First-principles data

the iridium vanadium oxide IrV₃O₉ (C2/c, #15) was studied in r2SCAN meta-GGA, where its TDDFT absorption depth at 30.4 nm equals 20.1 nm, its TDDFT absorption depth at 58.4 nm equals 13.8 nm, its reflectivity at 30.4 nm (TDDFT) equals 0.45 % and its reflectivity at 58.4 nm (TDDFT) equals 2.99 %. the beryllium vanadium sulfide BeVS₃ (Cmc2₁, #36) was studied in r2SCAN meta-GGA, where its TDDFT absorption depth at 30.4 nm equals 172.0 nm, its TDDFT absorption depth at 58.4 nm equals 18.1 nm, its reflectivity at 30.4 nm (TDDFT) equals 0.10 % and its reflectivity at 58.4 nm (TDDFT) equals 7.9 %. Within r2SCAN meta-GGA, spinel magnesium thioaluminate is found to have a TDDFT absorption depth at 30.4 nm of 359.1 nm, a TDDFT absorption depth at 58.4 nm of 19.2 nm, a reflectivity at 30.4 nm (TDDFT) of 0.23 % and a reflectivity at 58.4 nm (TDDFT) of 10.5 %. GaTa₄Te₄Se₄ (F-43m, #216) was studied in r2SCAN meta-GGA, where its TDDFT absorption depth at 30.4 nm equals 22.6 nm, its TDDFT absorption depth at 58.4 nm equals 20.7 nm, its reflectivity at 30.4 nm (TDDFT) equals 0.32 % and its reflectivity at 58.4 nm (TDDFT) equals 8.7 %.